Relaxed structures from a DFT study of an adatom of H on free-standing monolayer WSe2 (2H) under 2% biaxial compression

They can include metastable forms and reference structures, such as a clean host or a free molecule. Learned potentials proposed many of the starting structures, and made any amorphous part.

A slab (HSe72W36, net moment 1 μB), relaxed in HSE06:
109
Lattice="19.3288 0 0 -9.6644 16.7392 0 0 0 19" pbc="T T F"
Se 8.05 4.639 7.65
Se 11.279 4.639 7.65
Se 6.439 7.425 7.641
Se 9.665 7.426 7.635
Se 12.89 7.425 7.641
Se -4.827 10.219 7.634
Se -1.608 10.22 7.644
Se 1.608 10.22 7.644
Se 4.827 10.219 7.634
Se 8.051 10.216 7.626
Se 11.278 10.216 7.626
Se -6.434 13.009 7.629
Se -3.219 13.018 7.64
Se 0 13.017 7.644
Se 3.22 13.018 7.64
Se 6.434 13.009 7.629
Se 9.665 13.011 7.625
Se -8.033 15.795 7.623
Se 8.034 15.795 7.623
Se 0 1.865 7.73
Se 3.194 1.873 7.698
Se 6.431 1.858 7.665
Se 9.665 1.856 7.655
Se 12.898 1.858 7.665
Se 16.135 1.873 7.698
Se -1.601 4.622 7.703
Se 1.602 4.622 7.703
Se 4.825 4.636 7.665
Se 14.505 4.636 7.665
Se -3.215 7.426 7.652
Se 0 7.417 7.667
Se 3.216 7.426 7.652
Se -4.838 15.819 7.659
Se -1.612 15.81 7.651
Se 1.613 15.81 7.651
Se 4.838 15.819 7.659
W 8.053 2.785 9.341
W 11.276 2.785 9.341
W 6.444 5.574 9.337
W 9.665 5.573 9.33
W 12.885 5.574 9.337
W -1.611 8.367 9.339
W 1.612 8.367 9.339
W 4.833 8.365 9.326
W 8.054 8.362 9.318
W 11.275 8.362 9.318
W 14.496 8.365 9.326
W 6.443 11.15 9.314
W 9.665 11.147 9.309
W 12.887 11.15 9.314
W -3.221 11.155 9.323
W 0 11.156 9.328
W 3.222 11.155 9.323
W -4.833 13.941 9.326
W -1.611 13.945 9.33
W 1.611 13.945 9.33
W 4.834 13.941 9.326
W 8.047 13.932 9.311
W 11.282 13.932 9.311
W -3.22 16.733 9.343
W 0 16.733 9.338
W 3.22 16.733 9.343
W 9.665 16.678 9.282
W 3.213 -0.001 9.353
W 16.116 -0.001 9.353
W -1.604 2.791 9.428
W 1.604 2.791 9.428
W 4.829 2.787 9.363
W 14.5 2.787 9.363
W 0 5.58 9.379
W 3.228 5.583 9.353
W 16.101 5.583 9.353
Se 6.452 1.851 11.034
Se 9.665 1.853 11.025
Se 12.878 1.851 11.034
Se 8.058 4.648 11.021
Se 11.272 4.648 11.021
Se 4.844 4.655 11.038
Se 14.485 4.655 11.038
Se 6.448 7.442 11.012
Se 9.665 7.438 11.007
Se 12.882 7.442 11.012
Se -3.23 7.454 11.025
Se 0 7.46 11.038
Se 3.23 7.454 11.025
Se -4.836 10.228 11.006
Se -1.613 10.234 11.015
Se 1.613 10.234 11.015
Se 4.836 10.228 11.006
Se 8.056 10.223 10.999
Se 11.273 10.223 10.999
Se -6.445 13.004 11.004
Se -3.224 13.012 11.011
Se 0 13.014 11.014
Se 3.224 13.012 11.011
Se 6.446 13.004 11.004
Se 9.665 13.003 10.991
Se -8.048 15.774 11.014
Se -4.831 15.793 11.022
Se -1.608 15.798 11.024
Se 1.609 15.798 11.024
Se 4.831 15.793 11.022
Se 8.048 15.774 11.014
Se 3.241 1.842 11.066
Se 16.088 1.842 11.066
Se -1.639 4.699 11.07
Se 1.639 4.699 11.07
H 0.001 0.702 11.33
Se 0 2.205 11.377

A slab (HSe72W36, charge +1), relaxed in rev-vdW-DF2:
109
Lattice="19.4298 0 0 -9.7149 16.8267 0 0 0 19" pbc="T T F"
Se 3.233 1.868 7.747
Se 6.473 1.872 7.724
Se 9.715 1.872 7.714
Se 12.957 1.872 7.724
Se 16.197 1.868 7.748
Se -1.619 4.665 7.739
Se 1.619 4.665 7.739
Se 4.857 4.67 7.723
Se 8.096 4.674 7.713
Se 11.334 4.674 7.713
Se 14.572 4.67 7.723
Se -3.239 7.476 7.716
Se 0 7.471 7.722
Se 3.239 7.475 7.716
Se 6.478 7.477 7.712
Se 9.715 7.479 7.71
Se 12.952 7.477 7.712
Se -4.86 10.284 7.713
Se -1.62 10.282 7.713
Se 1.62 10.282 7.713
Se 4.859 10.284 7.713
Se 8.098 10.285 7.718
Se 11.331 10.285 7.718
Se -6.481 13.092 7.73
Se -3.242 13.091 7.718
Se 0 13.089 7.713
Se 3.242 13.091 7.718
Se 6.481 13.092 7.73
Se 9.715 13.095 7.738
Se -4.863 15.897 7.734
Se -1.621 15.895 7.716
Se 1.621 15.895 7.716
Se 4.863 15.897 7.734
Se 0 1.867 7.784
Se -8.105 15.9 7.779
Se 8.105 15.9 7.779
W 6.482 0.003 9.43
W 9.715 0.003 9.421
W 12.948 0.003 9.43
W 4.86 2.807 9.441
W 8.098 2.808 9.423
W 11.332 2.808 9.423
W 14.569 2.807 9.441
W 0 5.611 9.44
W 3.245 5.614 9.431
W 6.48 5.61 9.422
W 9.715 5.61 9.418
W 12.95 5.61 9.422
W 16.184 5.614 9.432
W -1.621 8.414 9.422
W 1.621 8.414 9.422
W 4.86 8.413 9.419
W 8.097 8.412 9.419
W 11.333 8.412 9.419
W 14.57 8.413 9.419
W -3.239 11.217 9.42
W 0 11.218 9.418
W 3.239 11.217 9.42
W 6.476 11.213 9.426
W 9.715 11.215 9.432
W 12.953 11.213 9.426
W -4.855 14.022 9.434
W -1.618 14.023 9.421
W 1.618 14.023 9.421
W 4.855 14.022 9.434
W 0 0.008 9.506
W 3.251 0.005 9.46
W 16.179 0.005 9.461
W 1.635 2.813 9.467
W 17.795 2.813 9.467
W 8.094 14.007 9.455
W 11.335 14.007 9.455
Se 6.49 1.873 11.137
Se 9.715 1.871 11.129
Se 12.94 1.873 11.138
Se 4.869 4.684 11.138
Se 8.1 4.677 11.128
Se 11.33 4.677 11.128
Se 14.561 4.684 11.138
Se -3.243 7.489 11.131
Se 0 7.491 11.134
Se 3.243 7.489 11.131
Se 6.479 7.48 11.127
Se 9.715 7.477 11.126
Se 12.951 7.48 11.127
Se -4.854 10.279 11.128
Se -1.618 10.285 11.126
Se 1.618 10.285 11.126
Se 4.854 10.278 11.128
Se 8.094 10.273 11.132
Se 11.336 10.273 11.132
Se -6.459 13.065 11.145
Se -3.23 13.082 11.131
Se 0 13.086 11.126
Se 3.23 13.082 11.131
Se 6.459 13.065 11.145
Se -4.829 15.886 11.149
Se -1.612 15.891 11.131
Se 1.612 15.891 11.131
Se 4.829 15.886 11.149
Se 3.263 1.877 11.169
Se 16.167 1.877 11.169
Se 0 2.037 11.226
Se -1.636 4.71 11.155
Se 1.636 4.71 11.155
Se 9.715 13.065 11.159
Se -8.014 15.838 11.18
Se 8.014 15.837 11.18
H -0.004 0.262 11.29

A slab (HSe72W36, net moment 1 μB), relaxed in rev-vdW-DF2:
109
Lattice="19.4298 0 0 -9.7149 16.8267 0 0 0 19" pbc="T T F"
Se 0.003 1.85 7.241
Se 3.233 1.868 7.224
Se 6.471 1.87 7.214
Se 9.71 1.87 7.204
Se 12.95 1.871 7.199
Se 16.19 1.882 7.187
Se -1.614 4.666 7.221
Se 1.617 4.667 7.226
Se 4.854 4.674 7.219
Se 8.092 4.676 7.211
Se 11.331 4.678 7.204
Se 14.572 4.681 7.203
Se -3.236 7.479 7.214
Se 0.002 7.476 7.22
Se 3.238 7.479 7.222
Se 6.475 7.481 7.219
Se 9.712 7.483 7.214
Se 12.952 7.483 7.211
Se -4.86 10.286 7.218
Se -1.618 10.282 7.217
Se 1.622 10.282 7.22
Se 4.862 10.288 7.226
Se 8.095 10.288 7.224
Se 11.333 10.288 7.219
Se -6.485 13.092 7.227
Se -3.242 13.088 7.218
Se 0.001 13.085 7.214
Se 3.247 13.087 7.221
Se 6.495 13.095 7.24
Se 9.706 13.099 7.248
Se -8.11 15.893 7.248
Se -4.862 15.89 7.219
Se -1.623 15.89 7.211
Se 1.613 15.889 7.203
Se 4.846 15.887 7.187
Se 8.106 15.886 7.24
W 3.246 0.003 8.93
W 6.477 -0.001 8.92
W 9.714 0.001 8.912
W 12.949 -0.001 8.904
W 16.168 0.014 8.867
W 1.62 2.8 8.937
W 4.857 2.805 8.925
W 8.095 2.805 8.915
W 11.331 2.806 8.907
W 14.571 2.809 8.904
W 17.806 2.79 8.926
W -0.001 5.608 8.928
W 3.238 5.608 8.928
W 6.476 5.609 8.922
W 9.714 5.609 8.915
W 12.952 5.609 8.912
W 16.189 5.607 8.917
W -4.857 8.412 8.919
W -1.619 8.412 8.923
W 1.619 8.414 8.927
W 4.858 8.414 8.928
W 8.095 8.414 8.925
W 11.335 8.413 8.92
W -6.477 11.219 8.929
W -3.237 11.217 8.923
W 0.001 11.218 8.923
W 3.238 11.219 8.928
W 6.481 11.219 8.937
W 9.716 11.21 8.93
W -8.093 14.021 8.95
W -4.859 14.022 8.929
W -1.618 14.022 8.919
W 1.619 14.026 8.917
W 4.867 14.034 8.926
W 8.1 14.038 8.973
W 9.703 16.815 8.973
Se 3.245 1.871 10.639
Se 6.481 1.87 10.625
Se 9.717 1.871 10.618
Se 12.951 1.871 10.608
Se 16.18 1.854 10.612
Se -1.627 4.668 10.626
Se 1.618 4.677 10.636
Se 4.86 4.675 10.631
Se 8.098 4.673 10.623
Se 11.334 4.671 10.618
Se 14.569 4.67 10.619
Se -3.24 7.475 10.625
Se -0.003 7.479 10.633
Se 3.238 7.479 10.633
Se 6.477 7.476 10.631
Se 9.717 7.474 10.625
Se 12.954 7.474 10.623
Se -4.855 10.279 10.629
Se -1.618 10.282 10.629
Se 1.617 10.285 10.633
Se 4.855 10.282 10.636
Se 8.098 10.276 10.639
Se 11.338 10.275 10.634
Se -6.466 13.082 10.644
Se -3.233 13.087 10.629
Se 0.002 13.09 10.625
Se 3.239 13.097 10.626
Se -4.848 15.892 10.634
Se -1.615 15.894 10.623
Se 1.621 15.897 10.619
Se 4.865 15.91 10.611
Se -0.004 1.883 10.651
Se 6.463 13.084 10.651
Se 9.725 13.068 10.652
Se -8.074 15.893 10.652
Se 8.152 15.859 10.771
H 9.236 15.233 11.813

A slab (HSe72W36, charge -1), relaxed in rev-vdW-DF2:
109
Lattice="19.4298 0 0 -9.7149 16.8267 0 0 0 19" pbc="T T F"
Se 0.001 1.846 7.213
Se 3.232 1.865 7.198
Se 6.471 1.868 7.193
Se 9.71 1.87 7.181
Se 12.95 1.872 7.173
Se 16.19 1.88 7.154
Se -1.612 4.667 7.192
Se 1.614 4.664 7.202
Se 4.853 4.674 7.195
Se 8.093 4.676 7.189
Se 11.331 4.678 7.181
Se 14.573 4.681 7.177
Se -3.237 7.481 7.189
Se 0.001 7.479 7.194
Se 3.238 7.479 7.198
Se 6.475 7.483 7.195
Se 9.713 7.484 7.193
Se 12.953 7.483 7.189
Se -4.861 10.289 7.197
Se -1.619 10.283 7.194
Se 1.619 10.281 7.194
Se 4.863 10.293 7.202
Se 8.097 10.291 7.198
Se 11.333 10.29 7.194
Se -6.49 13.095 7.209
Se -3.245 13.088 7.198
Se -0.001 13.085 7.189
Se 3.248 13.085 7.192
Se 6.498 13.098 7.213
Se 9.704 13.108 7.228
Se -8.119 15.891 7.228
Se -4.864 15.889 7.194
Se -1.624 15.89 7.189
Se 1.613 15.888 7.177
Se 4.848 15.888 7.154
Se 8.117 15.88 7.187
W 16.192 0 8.822
W 9.717 0.001 8.888
W 1.621 2.797 8.91
W 4.854 2.804 8.9
W 8.096 2.804 8.892
W 11.331 2.806 8.882
W 14.574 2.806 8.873
W 17.796 2.792 8.89
W -3.239 5.607 8.889
W -0.002 5.612 8.901
W 3.235 5.608 8.902
W 6.476 5.609 8.898
W 9.715 5.609 8.892
W 12.954 5.607 8.888
W -4.856 8.413 8.896
W -1.619 8.413 8.899
W 1.617 8.415 8.903
W 4.857 8.416 8.902
W 8.095 8.416 8.9
W 11.336 8.416 8.897
W -3.237 11.217 8.901
W 0.001 11.217 8.899
W 3.235 11.219 8.901
W 6.484 11.22 8.91
W 9.718 11.216 8.902
W 12.95 11.218 8.907
W -8.097 14.023 8.937
W -4.859 14.025 8.907
W -1.618 14.021 8.896
W 1.62 14.023 8.889
W 4.861 14.041 8.89
W -6.473 16.825 8.902
W -3.24 16.824 8.898
W 3.238 16.824 8.873
W 8.108 14.065 8.957
W 9.683 16.795 8.957
Se 16.186 1.834 10.577
Se -0.011 1.879 10.619
Se 3.241 1.865 10.613
Se 6.479 1.87 10.6
Se 9.719 1.871 10.594
Se 12.957 1.867 10.577
Se -1.627 4.662 10.596
Se 1.615 4.673 10.607
Se 4.857 4.673 10.605
Se 8.099 4.672 10.599
Se 11.335 4.67 10.594
Se 14.574 4.663 10.591
Se -3.239 7.472 10.6
Se -0.003 7.48 10.609
Se 3.238 7.479 10.606
Se 6.477 7.479 10.605
Se 9.716 7.476 10.6
Se 12.954 7.473 10.599
Se -4.856 10.279 10.606
Se -1.617 10.282 10.606
Se 1.617 10.285 10.609
Se 4.856 10.287 10.607
Se 8.101 10.283 10.613
Se 11.334 10.279 10.613
Se -6.467 13.082 10.624
Se -3.234 13.088 10.606
Se 0.005 13.091 10.6
Se 3.245 13.1 10.596
Se 6.463 13.092 10.619
Se 9.72 13.084 10.643
Se -8.09 15.89 10.643
Se -4.854 15.894 10.613
Se -1.614 15.894 10.599
Se 1.63 15.896 10.591
Se 4.886 15.915 10.577
Se 8.175 15.846 10.775
H 9.364 15.16 11.846
